Compound & Symmetry & System & Functional & Result \\
\hline
monoclinic HfO2 & P21/c & Ti on Hf's site next to interstitial F, charge -2, spin 1/2, about C1 symmetry, nucleus: Hf with 7 O at 2.01 to 2.32 Å, 3.72 Å from the atom with the most spin & r2SCAN on HSE06 geometries & Voronoi atomic spin population ρ 0.006 electrons \\
4H-silicon carbide & - & P at the C position complexed with vanadium at the Si position, 4H polytype, charge +1, spin 1/2, on the quasi-cubic site of C and the quasi-cubic site of Si, about Cs symmetry, nucleus: Si with 3 C at 1.86 to 1.87 Å and 1 P at 2.17 Å, 3.76 Å from the atom with the most spin, mean of 2 alike & HSE06 & Voronoi atomic spin population ρ 0.005 electrons; integrated s spin density inside the atomic PAW sphere 0.001 electrons; p-orbital spin population in the atom's PAW sphere 0.003 electrons \\